First-principles data

Within r2SCAN+rVV10, RbSn3As3 (Pnma) is found to have a shortest Sn–As bond length of 2.60 angstrom and a shortest Rb–As bond length of 3.47 angstrom.
KVOBr₄ (C2) was studied in r2SCAN+rVV10, where its shortest V–O bond length equals 1.58 angstrom, its shortest V–Br bond length equals 2.43 angstrom and its shortest K–Br bond length equals 3.28 angstrom.
Within r2SCAN+rVV10, CsK₃Ag₂P₂ (Pm) is found to have a shortest Ag–P bond length of 2.44 angstrom, a shortest K–P bond length of 3.31 angstrom, a shortest K–K distance of 3.42 angstrom and a shortest Cs–K bond length of 3.45 angstrom.
C₁₄H₁₇N₃O₄ (P1̄) was studied in r2SCAN+rVV10, where its shortest H–N bond length equals 1.02 angstrom, its shortest H–O bond length equals 1.04 angstrom, its shortest C–H bond length equals 1.08 angstrom, its shortest C–O bond length equals 1.23 angstrom, its shortest C–N bond length equals 1.33 angstrom and its shortest C–C distance equals 1.38 angstrom.
Within r2SCAN+rVV10, RbAgSe₄ (P2₁2₁2₁) is found to have a shortest Se–Se distance of 2.36 angstrom, a shortest Ag–Se bond length of 2.60 angstrom and a shortest Rb–Se bond length of 3.46 angstrom.
MnPd₂Zn (P4/mmm) was studied in r2SCAN, where its shortest Mn–Pd bond length equals 2.68 angstrom and its shortest Pd–Zn bond length equals 2.68 angstrom.
Cs2LiTi3F12 (R-3m) was studied in r2SCAN+U, where its shortest Ti–F bond length equals 1.89 angstrom, its shortest Li–F bond length equals 2.03 angstrom and its shortest Cs–F bond length equals 3.19 angstrom.
Within r2SCAN+U, KNaFeO₃ (C2/c) is found to have a shortest Fe–O bond length of 1.76 angstrom, a shortest Na–O bond length of 2.28 angstrom and a shortest K–O bond length of 2.67 angstrom.
Within r2SCAN+rVV10, C₁₁H₉Cl₂N₃O (P1̄) is found to have a shortest C–H bond length of 1.08 angstrom, a shortest C–O bond length of 1.21 angstrom, a shortest C–N bond length of 1.32 angstrom, a shortest C–C distance of 1.37 angstrom, a shortest N–N distance of 1.38 angstrom and a shortest C–Cl bond length of 1.72 angstrom.
TlPdNpS₃ (P2₁/m) was studied in r2SCAN+rVV10, where its shortest Pd–S bond length equals 2.32 angstrom, its shortest Np–S bond length equals 2.66 angstrom and its shortest Tl–S bond length equals 3.18 angstrom.
Hf₃Zr₃FeGa₂ (P6̄2m) was studied in r2SCAN, where its shortest Zr–Fe bond length equals 2.58 angstrom and its shortest Hf–Ga bond length equals 2.91 angstrom.
Y12Co5Te (Immm) was studied in r2SCAN, where its shortest Co–Co distance equals 2.16 angstrom, its shortest Y–Co bond length equals 2.70 angstrom and its shortest Y–Te bond length equals 3.45 angstrom.